* Ba2BiTaO6 (space group R-3), C substituting for O, 1 in 18: SevenNet-0 (machine-learned potential) substitution energy E_sub 6.9 eV
* Ir3Zn7 (space group P-1), Al substituting for Zn (site 4 of 4), 1 in 21: PET-OMat-S (machine-learned potential) substitution energy E_sub -0.6 eV
* Ba₂CuO₃ (space group Immm), H on the O site (next to 2 Cu), substitution level 1/15: r²SCAN substitution energy E_sub 2.7 eV
* Zr₃SiO₈ (space group I4̄2m), N on the O site (4-fold site), substitution level 1/32: SevenNet-0 (machine-learned potential) substitution energy E_sub 4.9 eV
* ordered MoS₀.₇₅Se₀.₂₅Te (space group P3m1), Sb on the Te site (site 1 of 4), substitution level 1/12: rev-vdW-DF2 substitution energy E_sub 0.8 eV
* Mg₆S₅Se (space group C2/m), As on the Se site, substitution level 1/6: r²SCAN substitution energy E_sub 3.0 eV
* CaMo₂O₄ (space group Imma), Cr on the Mo site, substitution level 1/8: GAM (remark: doubtful: it includes the strain energy of another functional's geometry) substitution energy E_sub -1.4 eV
* ordered NbMoS₁.₅Se₂.₅ (space group Cm), P on the Se site (site 1 of 5), substitution level 1/15: r²SCAN+D3(BJ) substitution energy E_sub 1.5 eV
* CdZn₅S₂Se₄ (space group P3m1), P on the Se site (site 1 of 4), substitution level 1/12: WC (remark: doubtful: it includes the strain energy of another functional's geometry) substitution energy E_sub 1.9 eV
* zinc-blende GaN (space group F-43m), Cl substituting for N, 1 in 16: OFR2 (remark: doubtful: it includes the strain energy of another functional's geometry) substitution energy E_sub 4.4 eV
* Cu3Au-type PtCu₃, Lu on the Pt site, substitution level 1/8: r²SCAN+SOC substitution energy E_sub 0.4 eV
* HgZn₂Se₃ (space group Cc), S on the Se site (site 2 of 3), substitution level 1/18: r²SCAN+SOC (remark: doubtful: it includes the strain energy of another functional's geometry) substitution energy E_sub -0.1 eV
* In₃AlN₃As (space group P3m1), Sn on the As site, substitution level 1/4: r²SCAN substitution energy E_sub 2.3 eV
* FeAl₆Si₂ (space group P6̄2m), Ga on the Si site, substitution level 1/6: OFR2 (remark: doubtful: it includes the strain energy of another functional's geometry) substitution energy E_sub 0.0 eV
* L12 Pt3Ag (space group Pm-3m), Au substituting for Pt, 1 in 24: BEEF-vdW (remark: doubtful: it includes the strain energy of another functional's geometry) substitution energy E_sub 0.2 eV
* ordered Cd₀.₂Zn₀.₈Se₀.₄Te₀.₆ (space group Cm), P on the Te site (next to 3 Cd and 1 Zn), substitution level 1/9: r²SCAN+rVV10 (remark: doubtful: it includes the strain energy of another functional's geometry) substitution energy E_sub 1.0 eV
* CuPN₂ (space group I4̄2d), vanadium on the P site, substitution level 1/10: BEEF-vdW (remark: doubtful: it includes the strain energy of another functional's geometry) substitution energy E_sub -1.2 eV
* Pt₅Ni₃Ge₇Si (space group Pm), As on the Ge site (site 7 of 7), substitution level 1/21: BEEF-vdW (remark: doubtful: it includes the strain energy of another functional's geometry) substitution energy E_sub 0.3 eV
* Sc₂NO (space group R3̄m), Lu on the Sc site, substitution level 1/26: PBEsol substitution energy E_sub 0.6 eV
* chalcopyrite magnesium silicon diphosphide, Ir on the Mg site, substitution level 1/10: PBEsol substitution energy E_sub 1.9 eV
* NbVCu₂Ge₄ (space group P4mm), Ta on the vanadium site, substitution level 1/4: HSE06 (remark: doubtful: the cell isn't fully relaxed) substitution energy E_sub -0.2 eV
* BaAg₂GeSe₄ (space group I222), Bi on the Se site, substitution level 1/16: rev-vdW-DF2 (remark: doubtful: it includes the strain energy of another functional's geometry) substitution energy E_sub 1.9 eV
* HgZnSTe (space group P2), Sb substituting for Te (next to 1 Hg and 3 Zn), 1 in 6: r²SCAN+D3(BJ)+SOC (remark: doubtful: it includes the strain energy of another functional's geometry) substitution energy E_sub 1.4 eV
* SnSb4Te7 (space group P-3m1), Ge substituting for Sb (site 1 of 2), 1 in 12: vdW-DF-cx (remark: doubtful: it includes the strain energy of another functional's geometry) substitution energy E_sub 0.0 eV